First-principles data

formula & symmetry & case & functional & remark & result \\
\hline
beta-Ga2O3 & C2/m & Cu on Ga's site, charge 0, spin 1, on the Ga site with 6 O at a mean 2.00 Å, about Cs symmetry, nucleus: O with 3 Ga at 1.87 to 2.07 Å and 1 Cu at 2.05 Å, 2.05 Å from the atom with the most spin, mean of 2 alike & DD-PBE0 on HSE06 geometries & - & a$_{iso}$(¹⁷O) -24.5 MHz; anisotropic ¹⁷O hyperfine coupling constant b (A∥ = a + 2b) -11.0 MHz; quadrupolar coupling constant χ of oxygen-17 -2.37 MHz; site spin magnetisation (Voronoi-cell integration) 0.119 electrons \\
α-Al2O3 & R-3c & Cl on O's site next to a vacancy of Al, charge +1, spin 1/2, about C1 symmetry, nucleus: O with 4 Al at 1.87 to 2.00 Å, 2.33 Å from the atom with the most spin & hybrid DFT (HSE06) & the ground state is unsure & a$_{iso}$(¹⁷O) -15.0 MHz; anisotropic ¹⁷O hyperfine coupling constant b (A∥ = a + 2b) -11.7 MHz; quadrupolar coupling constant χ of oxygen-17 2.32 MHz; quadrupole asymmetry parameter 0.52; site spin magnetisation (Voronoi-cell integration) 0.064 electrons; PAW-sphere s spin population of the atom 0.002 electrons \\
baddeleyite-type hafnium dioxide & - & W interstitial (W$_{i}$), charge -1, spin 1/2, about C1 symmetry, nucleus: O with 3 Hf at 2.13 to 2.21 Å and 1 W at 2.14 Å, 2.14 Å from the atom with the most spin & r2SCAN on HSE06 geometries & in a test radical the isotropic part was over 25% off the all-electron value & a$_{iso}$(¹⁷O) -3.41 MHz; anisotropic ¹⁷O hyperfine coupling constant b (A∥ = a + 2b) -3.79 MHz \\
α-quartz silicon dioxide & - & substitutional Cr impurity at the Si site (Cr$_{Si}$), charge +1, spin 1/2, about C2 symmetry, nucleus: O with 1 Si at 1.67 Å and 1 Cr at 1.68 Å, 1.68 Å from the atom with the most spin, mean of 2 alike & DD-PBE0 on HSE06 geometries & - & a$_{iso}$(¹⁷O) 1.55 MHz; anisotropic ¹⁷O hyperfine coupling constant b (A∥ = a + 2b) -11.8 MHz; quadrupolar coupling constant χ of oxygen-17 -4.64 MHz; site spin magnetisation (Voronoi-cell integration) 0.008 electrons \\
indium gallium zinc oxide & P2/m & Zn vacancy next to a H interstitial (V$_{Zn}$–H$_{i}$), Ga and Zn ordered in rows, charge 0, spin 1/2, about C1 symmetry, nucleus: O with 1 Ga at 1.94 Å and 3 In at 2.21 to 2.23 Å, 2.67 Å from the atom with the most spin & hybrid DFT (HSE06) & this charge is never the stable one & a$_{iso}$(¹⁷O) -5.71 MHz; anisotropic ¹⁷O hyperfine coupling constant b (A∥ = a + 2b) -7.20 MHz; quadrupolar coupling constant χ of oxygen-17 -1.56 MHz; quadrupole asymmetry parameter 0.70; site spin magnetisation (Voronoi-cell integration) 0.038 electrons; PAW-sphere s spin population of the atom 0.001 electrons \\
rutile germanium oxide & - & Ge vacancy (V$_{Ge}$), charge -3, spin 1/2, about C1 symmetry, nucleus: O with 2 Ge at 1.77 Å, 2.78 Å from the atom with the most spin & hybrid DFT (HSE06) & - & a$_{iso}$(¹⁷O) -6.18 MHz; anisotropic ¹⁷O hyperfine coupling constant b (A∥ = a + 2b) -2.90 MHz; quadrupolar coupling constant χ of oxygen-17 -7.00 MHz; quadrupole asymmetry parameter 0.88; site spin magnetisation (Voronoi-cell integration) 0.015 electrons; PAW-sphere s spin population of the atom 0.001 electrons \\
HfSiO4 & I41/amd & vacancy of O next to a vacancy of Si, charge -3, spin 1/2, about Cs symmetry, nucleus: O with 2 Hf at 1.92 to 1.98 Å, 4.51 Å from the atom with the most spin & PBEsol on HSE06 geometries & - & a$_{iso}$(¹⁷O) -4.02 MHz; anisotropic ¹⁷O hyperfine coupling constant b (A∥ = a + 2b) -2.98 MHz; quadrupolar coupling constant χ of oxygen-17 1.52 MHz; site spin magnetisation (Voronoi-cell integration) 0.040 electrons \\
HfZrO4 & Pc & vacancy of Hf next to a vacancy of O, polar orthorhombic phase, Hf and Zr in alternate (001) planes, charge -1, spin 1/2, on the O site with 2 Hf and 1 Zr at a mean 2.11 Å, about C1 symmetry, nucleus: O with 2 Zr at 2.10 Å, 1 O at 2.22 Å and 1 Hf at 2.70 Å, with the most spin & r2SCAN on HSE06 geometries & this charge is never the stable one; in a test radical the isotropic part was over 25% off the all-electron value & a$_{iso}$(¹⁷O) -79.4 MHz; anisotropic ¹⁷O hyperfine coupling constant b (A∥ = a + 2b) -100 MHz \\
sinoite (disilicon dinitride oxide) & - & substitutional B impurity at the Si site next to a H interstitial (B$_{Si}$–H$_{i}$), charge -1, spin 1/2, about C1 symmetry, nucleus: O with 2 Si at 1.62 Å, 2.49 Å from the atom with the most spin & PBEsol on HSE06 geometries & this charge is never the stable one & a$_{iso}$(¹⁷O) -13.5 MHz; anisotropic ¹⁷O hyperfine coupling constant b (A∥ = a + 2b) -3.21 MHz; quadrupolar coupling constant χ of oxygen-17 -5.09 MHz; site spin magnetisation (Voronoi-cell integration) 0.020 electrons \\
zincite (zinc(II) oxide) & - & substitutional Sn impurity at the Zn site next to a Zn vacancy (Sn$_{Zn}$–V$_{Zn}$), charge +1, spin 1/2, about C1 symmetry, nucleus: O with 3 Zn at 2.00 to 2.01 Å, with the most spin & PBEsol on HSE06 geometries & - & a$_{iso}$(¹⁷O) -17.0 MHz; anisotropic ¹⁷O hyperfine coupling constant b (A∥ = a + 2b) -58.5 MHz; quadrupolar coupling constant χ of oxygen-17 -3.21 MHz; site spin magnetisation (Voronoi-cell integration) 0.410 electrons \\
magnesia & Fm$\bar{3}$m & oxygen divacancy (V$_{O}$–V$_{O}$), charge +1, spin 1/2, about D2h symmetry, nucleus: O with 6 Mg at 2.09 to 2.12 Å, 3.7 Å from the atom with the most spin, mean of 4 alike & r2SCAN on HSE06 geometries & in a test radical the isotropic part was over 25% off the all-electron value & a$_{iso}$(¹⁷O) 9.25 MHz; anisotropic ¹⁷O hyperfine coupling constant b (A∥ = a + 2b) -1.90 MHz \\
rutile SnO2 & P42/mnm & Fe on Sn's site, charge 0, spin 2, about D2h symmetry, nucleus: O with 2 Sn at 2.03 to 2.04 Å and 1 Fe at 2.06 Å, 2.06 Å from the atom with the most spin, mean of 2 alike & PBEsol on HSE06 geometries & - & a$_{iso}$(¹⁷O) -22.4 MHz; anisotropic ¹⁷O hyperfine coupling constant b (A∥ = a + 2b) -2.46 MHz; quadrupolar coupling constant χ of oxygen-17 6.05 MHz; site spin magnetisation (Voronoi-cell integration) 0.120 electrons \\